Calculations on the etch step I(g) → I (on the site's own Ge), with the surface's Ge-I parted (the first reaction of I• near the Ge-Si back bond of (*Si)GeI3) on (111) surface of silicon with one H atop every top-layer Si atom (1.15 nm² cell) with r2SCAN+rVV10 (remark: this method missed its lab check on barriers; a barrierless path may exist; another bond may react more easily; semilocal DFT tends to lower or remove radicals' barriers) yield an activation energy Ea, referenced to the adsorbed state of 0.79 eV and a backward reaction barrier of 0.81 eV.
Calculations on the ligand transfer F* + Al(CH3)3 → CH3* + AlF(CH3)2, which hands CH3 to a top Si atom (originally bonded to 3 O and 1 F) on amorphous SiO2 with 4.1×10¹⁴ F atoms/cm² (1.45 nm² cell) with rev-vdW-DF2//r2SCAN+rVV10 (remark: r2SCAN+rVV10 missed its lab check on barriers; one patch of a glass that a learned potential made) yield an activation energy Ea, referenced to the adsorbed state of 0.87 eV, an ETS − E_separated reactants of 0.34 eV, a reverse reaction barrier with the products still adsorbed of 1.66 eV and an overall activation energy with desorption included, taken as the largest climb from any state to a later one of 0.87 eV.
With rev-vdW-DF2//r2SCAN+rVV10, we obtain for the reaction O-H* + MoO2Br2 → O-MoO2Br* + HBr on β-Si3N4(0001) with 6.0 OH and 6.0 NH per nm² (1.50 nm² cell) (remark: r2SCAN+rVV10 missed its lab check on barriers; the slab has a lower form) an activation energy Ea referenced to the adsorbed state of 0.99 eV and an energy of the transition state with respect to the separated reactants of 0.35 eV.